{"formula": "CoSi2", "sg": "Fm-3m", "case": "Sc migration by the vacancy mechanism, starting from Sc on Co's site and a vacancy of Co, whose lowest pair has Sc moved to Si's site", "xc": "RPBE on r2SCAN geometries", "remark": "not checked against measurements; activation energies built on it missed their lab check", "migration energy for three-dimensional diffusion [eV]": 2.10, "highest saddle-point energy for solute jumps, relative to the most stable solute–vacancy pair [eV]": 2.10}
{"formula": "β-Si3N4(0001) with 6.0 NH2 and 6.0 NH per nm²", "case": "band of the rock of NH2 bonded to Si (the higher in wavenumber of 2 such; one mode per cell) at the reacting site after the step N-H* + HfCp(NMe2)3 → N-Hf(C5H5)(NMe2)2* + HNMe2, 1.5 nm² cell", "xc": "r2SCAN+rVV10", "remark": "not checked against measurements; the product may have lower forms", "I_IR per cell (E ⊥ surface) [km/mol]": 2.3}
{"formula": "HfO₄Zr", "sg": "Pc", "case": "N–N defect pair (N_{O}–N_{O}), polar o-phase, (001)-layered Hf/Zr superlattice, q = +3, spin-1/2, sites: O with 2 Hf + 1 Zr at 2.11 Å on average, and O with 2 Hf + 2 Zr at 2.19 Å on average, ~C1 local symmetry", "xc": "DD-PBE0 on HSE06 geometries", "total hafnium spin population [electrons]": 0.04, "total nitrogen spin population [electrons]": 0.77, "total oxygen spin population [electrons]": 0.12, "total zirconium spin population [electrons]": 0.07}
{"formula": "the reaction CH3CH2I* → CH3CHI* + H* on Ir(111) precovered with 1.9 (Cp) per nm²", "case": "1.61 nm² cell", "xc": "harmonic transition-state theory on optB88-vdW//rev-vdW-DF2", "remark": "the same calculation in rev-vdW-DF2 missed its lab check on clean surfaces' barriers; the layer has a lower arrangement that the search missed; further bonds break past the saddle", "log10 of the forward rate coefficient in s⁻¹ at 200 °C": 1.1, "log10 of the forward rate coefficient in s⁻¹ at 300 °C": 3.0, "log10 of the forward rate coefficient in s⁻¹ at 400 °C": 4.3, "log10(k_rev/s⁻¹) at 300 °C, per site at unit coverages": 2.4}
{"formula": "near-interface Si vacancy bearing 2 H atoms in the Si₄O₅N₂/Si(001) stack", "case": "1.0 angstroms inside the silicon from interface 1", "xc": "HISS", "remark": "one site in one model; one charge is only metastable; includes a wider rearrangement of the stack; the same calculation in HSE06 missed its lab check", "(+2/0) charge transition level above the Si VBM [eV]": -0.17, "(+1/0) charge transition level above the Si VBM [eV]": -0.25, "(0/-1) charge transition level above the Si VBM [eV]": 2.15, "(0/-2) charge transition level above the Si VBM [eV]": 2.01}
{"formula": "hydroxylated monoclinic HfO2(001), with 7.6 bridging OH per nm²", "case": "reaction O-Zr(NMe2)3* + H2O → O-Zr(NMe2)2(OH)* + HNMe2 (co-reactant's ligand exchange; following O-H* + Zr(NMe2)4 → O-Zr(NMe2)3* + HNMe2; the grafted Zr is bonded to two O and one OH of the surface), 1.06 nm² cell", "xc": "r2SCAN+rVV10", "remark": "charges from the smooth valence density", "Bader charge Q_B (reacting Zr, TS) [e]": 2.59, "Bader charge Q_B (reacting N, TS) [e]": -1.29, "Bader charge Q_B (reacting O, TS) [e]": -1.32, "Bader charge Q_B (reacting H, TS) [e]": 0.62}
{"formula": "amorphous In-Zn mixed oxide with a molar In-to-Zn ratio of 1:5", "case": "O atom (neighbours Zn at 1.95 Å (which has 4 O), Zn at 2.02 Å (5 O), Zn at 2.06 Å (5 O), In at 2.29 Å (4 O); 2.26 Å from the defect) at an O vacancy with one H 4.0 Å away (charge -1; as H on metal; the missing O was bonded to 4 Zn; the metals nearest to the vacant site are In at 1.9 Å, Zn at 2.0 Å, Zn at 2.0 Å, Zn at 2.0 Å and In at 3.2 Å)", "xc": "LAK ΔSCF on r2SCAN geometries", "remark": "not checked against measurements; a learned potential made the glass; it may ionize in a larger cell; metals trap two of the electrons, and in HSE06 such forms are almost never as stable as charge +1; without the cell's charged background, about 0.2 eV higher per unit of positive charge", "O 1s core-level binding energy shift relative to the O average in the defect-free film [eV]": -0.80}
{"formula": "hydroxylated MgO(111), with 13.1 bridging OH per nm²", "case": "reaction O-H* + Ti(NMe2)4 → O-Ti(NMe2)3* + HNMe2 (first ligand exchange), periodic cell with a 0.91 nm² cross section", "xc": "r2SCAN+rVV10", "remark": "not checked against measurements", "reactant adsorption energy (negative if bound) [eV]": -0.85, "reaction energy from separated reactants to separated products [eV]": -1.12, "ΔE from infinitely separated reactants to infinitely separated products for the best of the sites tested [eV]": -1.22, "reaction energy ΔE from non-interacting reactants to adsorbed products, desorption not included [eV]": -1.22, "desorption energy E_des of the gaseous product [eV]": 0.10}